DFT results

rev-vdW-DF2//r²SCAN+rVV10 gives the etch step (*Si)GeCl3 + Cl(g) → *Si• + GeCl4(g) (Cl• breaking the last Ge-Si back bond, from the Ge side) on Si(111) with one H bonded to every outermost Si atom (1.15 nm² cell) (remark: r2SCAN+rVV10 missed its lab check on barriers; its electronic state is in doubt; semilocal DFT tends to lower or remove radicals' barriers) a reverse barrier (from the adsorbed products) of 0.92 eV.